{"formula": "NiPI7", "sg": "P63, No. 173", "xc": "r²SCAN", "mean atomic volume [Å³ per atom]": 44}
{"formula": "SrNiSbH", "sg": "Pnma", "xc": "r²SCAN", "mean atomic volume [Å³ per atom]": 19}